First-principles data

clean Ru(0001), one impact of a neutral 25 eV Kr atom, incidence ⊥ surface, top-layer Ru 0.77 Å off the incident axis, another Ru 1.30 Å off it at depth 2.0 Å, slab T = 0 K, depth from the top host atom (+ below, − above) by r²SCAN molecular dynamics (remark: one trajectory, not a mean) -> projectile kinetic energy at 53.8 fs 3.76 eV, projectile kinetic energy at 78 fs 3.43 eV, projectile kinetic energy at 97.4 fs 4.56 eV, projectile kinetic energy at 117.1 fs 4.94 eV, projectile kinetic energy at 155.4 fs 5.03 eV, projectile kinetic energy at 174.5 fs 5.01 eV
amorphous Al₂O₃ (bare surface), one impact of a neutral 15 eV Ar atom, incident along the normal, aimed at a point 0.1 Å from the highest Al atom, on a line that passes 0.10 Å from Al 0.5 Å below the top and 1.69 Å from O at the top, slab at 0 K, at the moment of the greatest force on the projectile by r²SCAN molecular dynamics (remark: the total energy wasn't well conserved; one trajectory, not a mean; a learned potential made the glass) -> kinetic energy carried by the projectile 3.79 eV
amorphous SiO2 with 1.4 free OH per nm², one impact of a neutral 5 eV F atom, incident along the normal, aimed at a point 0.1 Å from the highest Si atom, on a line that passes 1.28 Å from O at the top and 1.96 Å from H 0.1 Å above the top, slab at 0 K, depths below the host's highest atom, negative above it by r²SCAN molecular dynamics (remark: the total energy wasn't well conserved; one trajectory, not a mean; a learned potential made the glass) -> projectile kinetic energy at 1.3 fs 5.12 eV, projectile kinetic energy at 9.9 fs 5.33 eV, projectile kinetic energy at 18.5 fs 5.12 eV, projectile kinetic energy at 28 fs 2.95 eV, projectile kinetic energy at 34 fs 0.97 eV, projectile kinetic energy at 47.5 fs 0.85 eV
fluorinated monoclinic HfO₂ (1̄11) with 18.3 fluorine atoms per square nanometre, after 2.3 replacements per square nanometre of an O atom by 2 fluorine atoms, one impact of a neutral 25 eV Ar atom, impinging normally, impact parameters 1.32 Å (F, 1.0 Å above the top) and 0.56 Å (Hf, 0.5 Å below the top), slab 0 K, at the peak-force instant for the projectile by r²SCAN molecular dynamics (remark: the total energy wasn't well conserved; one trajectory, not a mean) -> kinetic energy carried by the projectile 6.57 eV
clean (100) surface of Si₀.₅Ge₀.₅ with a p(2×2) arrangement of buckled dimers, one impact of a neutral 15 eV Ar atom, incident along the normal, aimed at a point 0.1 Å from the highest atom, which is Ge, on a line that passes 0.09 Å from Ge at the top and 1.84 Å from Ge 1.7 Å below the top, slab at 0 K, depths below the host's highest atom, negative above it by r²SCAN molecular dynamics (remark: one trajectory, not a mean) -> projectile kinetic energy at 1.3 fs 15.00 eV, projectile kinetic energy at 8.9 fs 14.88 eV, projectile kinetic energy at 16.7 fs 14.14 eV, projectile kinetic energy at 24.8 fs 10.83 eV, projectile kinetic energy at 32.9 fs 2.56 eV, projectile kinetic energy at 46.9 fs 0.58 eV
clean Si(100) surface with the p(2×2) buckled-dimer reconstruction, one impact of a neutral 25 eV Br atom, incidence: normal, aim offset: 0.1 Å from the highest Si, impact parameters: 0.10 Å (Si, top) and 1.82 Å (Si, 1.4 Å below top), slab: 0 K, depth origin: highest host atom (negative = above) by r²SCAN molecular dynamics (remark: one trajectory, not a mean) -> projectile kinetic energy at 1.1 fs 25.60 eV, projectile kinetic energy at 9.1 fs 26.09 eV, projectile kinetic energy at 17 fs 27.15 eV, projectile kinetic energy at 24.7 fs 27.67 eV, projectile kinetic energy at 33 fs 15.36 eV, projectile kinetic energy at 48 fs 5.14 eV